m-HfO2(-111) with surface hydroxyls present as bridging OH (2.3 nm⁻²) and terminal OH (2.3 nm⁻²), reaction O-H* + HfCl4 → O-HfCl3* + HCl at a full inhibitor layer of (dimethylamino)trimethylsilane (bound by SiMe3(NMe2) + H* → SiC3H9* + C2H7N; 3.1 per nm²), less one molecule per cell,, 1.31 nm² cell, gas at 10 Pa by transition-state theory on rev-vdW-DF2//r2SCAN+rVV10 (remark: not checked against measurements; from a constrained structure, not a true saddle; the reference layer relaxed to a lower form; with estimated vibrations) → log10 of net reaction events per site per second at 150 °C, disregarding competing reactions -2.0, log10 of net reaction events per site per second at 250 °C, disregarding competing reactions 1.0, log10 of net reaction events per site per second at 350 °C, disregarding competing reactions 2.9
clean W(110), reaction MoO2(acac)2 → C10H13MoO6* + H* (by C-H scission; MoO2(acac)2 = bis(acetylacetonato)dioxomolybdenum) at a full inhibitor layer of acetic acid (bound by AcOH → C2H3O2* + ½ H2; 7.4 per nm²), less one molecule per cell,, 1.48 nm² cell, gas at 10 Pa by transition-state theory on r2SCAN+rVV10 (remark: not checked against measurements; a product has no bond to the surface, and might desorb; assumes that the H is carried off; with estimated vibrations) → log10 of net reaction events per site per second at 150 °C, disregarding competing reactions -13.0, log10 of net reaction events per site per second at 250 °C, disregarding competing reactions -11.7, log10 of net reaction events per site per second at 350 °C, disregarding competing reactions -10.7